Formula	Space group	System	Functional	Remark	κ_L (300 K, defect IFC perturbation only) [W/m·K]
4H-silicon carbide	P6₃mc	substitutional iron impurity at the carbon site (Fe_C), 4H polytype, quasi-cubic (k) C site, charge +2, 2 unpaired electrons, Fe relaxed off the site, no free-carrier scattering, 1e20 defects/cm³, averaged over directions	r2SCAN + T-matrix and Boltzmann transport	this method missed its lab check on dopants that give free carriers; the defect's scattering is probably a little low; leaves out scattering by the defect's spin or reorientation; may not be converged in the phonon mesh	211